Simulation summary

Task: estimate the r2SCAN+U result for the yttrium manganese chromium oxide Y2MnCrO6 (No. 14) (at T = 600 K).
Answer: a-axis phonon thermal conductivity κph 3.7 W/m-K, lattice thermal conductivity κl in the b direction 4.0 W/m-K and κ_lat (c axis) 3.9 W/m-K

Q: What does DFT (r2SCAN) give for NASICON-type CsHf2(PO4)3 (at T = 600 K)?
A: The lattice thermal conductivity κL is 1.2 W/m-K, the monoisotopic lattice thermal conductivity is 1.2 W/m-K, the lattice thermal conductivity κL for 100 nm grains is 1.1 W/m-K, the lattice thermal diffusivity (D_lat) is 0.51 mm²/s, the CV per unit volume is 2.44 MJ/(m³ K) and the specific-heat-weighted anharmonic phonon linewidth in percent of frequency is 5.4.

Task: estimate the DFT (r2SCAN) result for KNaGeO3 (Pna21) (at 300 K).
Answer: a-axis phonon thermal conductivity κph 1.6 W/m-K, lattice thermal conductivity κl in the b direction 1.4 W/m-K and κ_lat (c axis) 1.7 W/m-K

Task: estimate the DFT (r2SCAN) result for the lithium lanthanum sulfide LiLaS2 (No. 14) (at T = 300 K).
Answer: lattice thermal conductivity κL 1.6 W/m-K, monoisotopic lattice thermal conductivity 1.6 W/m-K, lattice thermal conductivity κL for 100 nm grains 1.2 W/m-K, lattice thermal diffusivity (D_lat) 0.95 mm²/s, CV per unit volume 1.70 MJ/(m³ K) and specific-heat-weighted anharmonic phonon linewidth in percent of frequency 6.6

Q: What does r2SCAN+rVV10 give for RbFeS2 (C2/c) (at 600 K)?
A: The lattice thermal conductivity κL is 1.0 W/m-K, the monoisotopic lattice thermal conductivity is 1.0 W/m-K, the lattice thermal conductivity κL for 100 nm grains is 0.95 W/m-K, the lattice thermal diffusivity (D_lat) is 0.65 mm²/s, the CV per unit volume is 1.55 MJ/(m³ K) and the specific-heat-weighted anharmonic phonon linewidth in percent of frequency is 6.5.

Task: estimate the DFT (r2SCAN) result for BaCr4S7 (P21/c) (at 600 K).
Answer: lattice thermal conductivity κL 0.87 W/m-K, monoisotopic lattice thermal conductivity 0.88 W/m-K, lattice thermal conductivity κL for 100 nm grains 0.82 W/m-K, lattice thermal diffusivity (D_lat) 0.42 mm²/s, CV per unit volume 2.09 MJ/(m³ K) and specific-heat-weighted anharmonic phonon linewidth in percent of frequency 5.7

Task: estimate the DFT (r2SCAN) result for Ba4RhSbO8 (No. 65) (at T = 300 K).
Answer: a-axis phonon thermal conductivity κph 4.5 W/m-K, lattice thermal conductivity κl in the b direction 2.8 W/m-K and κ_lat (c axis) 4.2 W/m-K

Task: estimate the r2SCAN+U result for Ba2MnGe2O7 (No. 113) (at T = 300 K).
Answer: lattice thermal conductivity κL 1.8 W/m-K, monoisotopic lattice thermal conductivity 1.8 W/m-K, lattice thermal conductivity κL for 100 nm grains 1.4 W/m-K, lattice thermal diffusivity (D_lat) 0.94 mm²/s, CV per unit volume 1.95 MJ/(m³ K) and specific-heat-weighted anharmonic phonon linewidth in percent of frequency 3.8

Task: estimate the DFT (r2SCAN) result for 1111-type CaFeAsF (at T = 600 K).
Answer: lattice thermal conductivity κL 3.3 W/m-K, monoisotopic lattice thermal conductivity 3.3 W/m-K, lattice thermal conductivity κL for 100 nm grains 2.6 W/m-K, lattice thermal diffusivity (D_lat) 1.3 mm²/s, CV per unit volume 2.46 MJ/(m³ K) and specific-heat-weighted anharmonic phonon linewidth in percent of frequency 2.8

Q: What does DFT (r2SCAN) give for MgSn(AsO4)2 (C2/m) (at 600 K)?
A: The lattice thermal conductivity κL is 4.4 W/m-K, the monoisotopic lattice thermal conductivity is 4.4 W/m-K, the lattice thermal conductivity κL for 100 nm grains is 3.5 W/m-K, the lattice thermal diffusivity (D_lat) is 1.4 mm²/s, the CV per unit volume is 3.04 MJ/(m³ K) and the specific-heat-weighted anharmonic phonon linewidth in percent of frequency is 3.6.

Task: estimate the DFT (r2SCAN) result for the strontium scandium sulfide SrSc2S4 (No. 62) (at T = 600 K).
Answer: a-axis phonon thermal conductivity κph 1.5 W/m-K, lattice thermal conductivity κl in the b direction 3.0 W/m-K and κ_lat (c axis) 1.5 W/m-K

Task: estimate the r2SCAN+rVV10 result for SbAsP2 (No. 8) (at T = 300 K).
Answer: lattice thermal conductivity κL 10 W/m-K, monoisotopic lattice thermal conductivity 10 W/m-K, lattice thermal conductivity κL for 100 nm grains 6.0 W/m-K, lattice thermal diffusivity (D_lat) 6.4 mm²/s, CV per unit volume 1.61 MJ/(m³ K) and specific-heat-weighted anharmonic phonon linewidth in percent of frequency 0.66